Computed values

Lu2SnGeO7 in Imma
functional: HSE
remark: doubtful: it includes the strain energy of another functional's geometry
energy of mixing ΔE_mix (reference states: Lu2Sn2O7 and Lu2Ge2O7, both in space group Fd-3m): 3.510 meV/atom